| compound | symmetry | case | functional | result |
|---|---|---|---|---|
| TaNbW2S8 | Cmmm, orthorhombic | shear strain of +1.5% between the [001] and [100] directions | PET-OMat-S (machine-learned potential) | energy relative to the unstrained structure 0.947 meV/atom; shearing stress 1.045 GPa |
| WMo2Si6 | C222, orthorhombic | uniaxially strained by -0.8% along [001] | PET-OMAD-S+D3(BJ) (machine-learned potential) | energy relative to the unstrained structure 0.851 meV/atom; uniaxial stress (tension positive) -2.709 GPa |
| copper(I) aluminate | I-42d, tetragonal | (001) biaxial strain, ε = +1.6% | rigid-ion Morse (force field) | energy relative to the unstrained structure 1.602 meV/atom; average in-plane stress (tensile positive) 1.654 GPa |
| silicon dioxide | I-4, tetragonal | (110) biaxial strain, ε = +1.5% | PBE | energy relative to the unstrained structure 0.900 meV/atom; average in-plane stress (tensile positive) 0.901 GPa |
| Cd6Se5Te | Cm, monoclinic | (100) biaxial strain, ε = -1.6% | bond-order (force field) | energy relative to the unstrained structure 3.569 meV/atom; average in-plane stress (tensile positive) -1.293 GPa |
| GeSi3C4 | P3m1, trigonal | (0001)-plane biaxial strain: -1.5%, cell clamped out of plane | PBEsol | energy relative to the unstrained structure 9.374 meV/atom; average in-plane stress (tensile positive) -9.362 GPa |
| MoS2 | - | sheet, +1% biaxial strain in its plane | non-SCC DFTB+LJ (tight binding) | energy relative to the unstrained structure 4.041 meV/atom; mean in-plane 2D stress (positive = tensile) 2.068 N/m |
| BaCaHfZrO6 | I-4 | +1% biaxial strain in the (100) plane | MACE-MPA-0 (machine-learned potential) | energy relative to the unstrained structure 2.703 meV/atom; average in-plane stress (tensile positive) 2.995 GPa |
| Sr2HfTiO6 | P4mm, tetragonal | (001) biaxial strain, ε = +3% | MACE-MPA-0+D3(BJ) (machine-learned potential) | energy relative to the unstrained structure 24.01 meV/atom; average in-plane stress (tensile positive) 9.322 GPa |
| GeBiInTe4 | - | 2D slab, isotropic in-plane strain of -1% | SevenNet-l3i5 (machine-learned potential) | energy relative to the unstrained structure 1.185 meV/atom; mean in-plane 2D stress (positive = tensile) -0.830 N/m |
| KIn2CP | P4mm, tetragonal | (110)-plane biaxial strain: -2.25%, cell clamped out of plane | PBE | energy relative to the unstrained structure 7.323 meV/atom; average in-plane stress (tensile positive) -2.019 GPa |
| cubic perovskite cesium lead trichloride | - | (001) biaxial strain, ε = +0.8% | PBE | energy relative to the unstrained structure 0.647 meV/atom; average in-plane stress (tensile positive) 0.419 GPa |